DFT results

crystal & case & functional & remark & shortest Cl–Cu_surf bond distance [Å] & longest adsorbate–surface Cl–Cu bond [Å] & vertical distance above the highest heavy atom of the adsorbate-free surface [Å] \\
\hline
clean (100) surface of copper & Cl atom (bonded to 4 Cu of the surface) of reacted SiCl4 (split into Cl3Si (on Cu) and Cl (on Cu)), coverage 0.99 per nm² & r2SCAN+rVV10 & other products may be lower & 2.43 & 2.47 & 1.7 \\